First-principles data

[DFT-PBEsol] P substituting for Cu at the (211) twin boundary in θ-CuAl2, 1.36 solute atoms per nm² (remark: not checked against measurements; may include another fault beside the boundary): E_seg at the most stable site vs. the same site type in bulk CuAl2 (negative if bound) = -0.20 eV